Crystal; System; Method; Remark; Segregation energy from the film's middle (negative if favorable) [eV per Ce]
slab model of the orthorhombic Pca21 ZrO2 (001) surface (free-standing, 6 cation layers); polar axis [001], (1×2) slab, 2 OH⁻/H⁺ adsorbed on the positive/negative faces and 1 Zr-site Ce per 53 Å² cell, dopants in the first cation layer of the positively polarized face; one-shot HSE06 on r2SCAN+rVV10 orbitals and geometries; the same calculation in r2SCAN+rVV10 missed its lab check; -0.445